{"compound": "HfVMo₂N₄", "space_group": "P3m1", "system": "-1% biaxial strain parallel to (0001)", "method": "r²SCAN", "remark": "doubtful: the average over energy may be far from the value at the Fermi level itself, and can even change the other way", "density of states within about 0.2 eV of the Fermi level [states/eV per atom]": 0.437}
{"compound": "SnIn₂GeP₄", "space_group": "Fmm2", "method": "PBEsol", "density of states within about 0.2 eV of the Fermi level [states/eV per atom]": 0.114}